Simulation summary

At the a dielectric-dependent hybrid+SOC level, PbSnO3/KxAg1−xTaO3 (x = 0.5), (001) orientation, at the in-plane lattice constant of PbSnO3 shows a valence band offset Ev(PbSnO3) − Ev(K0.5Ag0.5TaO3) of 0.392 eV, a computed bandgap of PbSnO3 of 3.003 eV and a computed bandgap of K0.5Ag0.5TaO3 of 3.509 eV.

At the HSE06+SOC level, AlxGa1−xN (x = 0.0625)/AlN, (0001) orientation, at the in-plane lattice constant of Al0.625Ga0.375N (remark: this method failed a lab check: barrier for holes) shows a valence band offset Ev(Al0.0625Ga0.9375N) − Ev(AlN) of 0.677 eV.

According to a dielectric-dependent hybrid+SOC, β-Ga2O3/β-(AlxIn1−x)2O3 (x = 0.75), (−201) orientation, at the in-plane lattice constant of β-Ga2O3 (remark: this method failed a lab check: barrier for holes) has a valence band offset Ev(β-Ga2O3) − Ev(β-Al1.5In0.5O3) of 0.047 eV.

According to a dielectric-dependent hybrid+SOC, LaxBi1−xScO3 (x = 0.5)/KTaO3, (001) orientation, at the in-plane lattice constant of La0.5Bi0.5ScO3 has a valence band offset Ev(La0.5Bi0.5ScO3) − Ev(KTaO3) of 0.813 eV, a computed bandgap of La0.5Bi0.5ScO3 of 3.841 eV and a computed bandgap of KTaO3 of 3.669 eV.

At the a dielectric-dependent hybrid+SOC level, β-Ga2O3/β-(AlxGa1−x)2O3 (x = 0.125), (−201) orientation, at the in-plane lattice constant of β-Al1.5In0.5O3 (remark: this method failed a lab check: barrier for holes) shows a valence band offset Ev(β-Ga2O3) − Ev(β-Al0.25Ga1.75O3) of 0.012 eV.

At the HSE06+SOC level, Ge/InxAl1−xAs (x = 0.0625), (110) orientation, at the in-plane lattice constant of Ge shows a valence band offset Ev(Ge) − Ev(In0.0625Al0.9375As) of 1.157 eV, a computed bandgap of Ge of 0.716 eV and a computed bandgap of In0.0625Al0.9375As of 1.895 eV.

According to a dielectric-dependent hybrid+SOC, CaxPb1−xZrO3 (x = 0.5)/SrZrO3, (001) orientation, at the in-plane lattice constant of Ca0.5Pb0.5ZrO3 has a valence band offset Ev(Ca0.5Pb0.5ZrO3) − Ev(SrZrO3) of 1.494 eV, a computed bandgap of Ca0.5Pb0.5ZrO3 of 4.344 eV and a computed bandgap of SrZrO3 of 5.912 eV.

According to HSE06+SOC, CdS0.375Se0.625/Al0.625Ga0.375Sb on In0.8125Ga0.1875As(110) has a valence band offset Ev(CdS0.375Se0.625) − Ev(Al0.625Ga0.375Sb) of -1.611 eV, a computed bandgap of CdS0.375Se0.625 of 1.592 eV and a computed bandgap of Al0.625Ga0.375Sb of 1.007 eV.

According to a dielectric-dependent hybrid+SOC, SrSnO3/KNbO3, (001) orientation, at the in-plane lattice constant of SrSnO3 has a valence band offset Ev(SrSnO3) − Ev(KNbO3) of -0.734 eV, a computed bandgap of SrSnO3 of 4.281 eV and a computed bandgap of KNbO3 of 2.796 eV.

According to a dielectric-dependent hybrid+SOC, NaSbO3/SrxCa1−xTiO3 (x = 0.5), (001) orientation, at the in-plane lattice constant of Sr0.5Ca0.5TiO3 has a valence band offset Ev(NaSbO3) − Ev(Sr0.5Ca0.5TiO3) of -1.136 eV, a computed bandgap of NaSbO3 of 3.639 eV and a computed bandgap of Sr0.5Ca0.5TiO3 of 3.646 eV.

According to HSE06+SOC, HgxMg1−xSe (x = 0.5)/In0.5625Al0.4375As0.5P0.1875Sb0.3125, (110) orientation, at the in-plane lattice constant of GaSb has a valence band offset Ev(Hg0.5Mg0.5Se) − Ev(In0.5625Al0.4375As0.5P0.1875Sb0.3125) of -0.919 eV, a computed bandgap of Hg0.5Mg0.5Se of 1.327 eV and a computed bandgap of In0.5625Al0.4375As0.5P0.1875Sb0.3125 of 0.844 eV.

According to a dielectric-dependent hybrid+SOC, β-Ga2O3/β-Al0.5In0.5GaO3 on β-Ga2O3(001) (remark: this method failed a lab check: barrier for holes) has a valence band offset Ev(β-Ga2O3) − Ev(β-Al0.5In0.5GaO3) of -0.166 eV.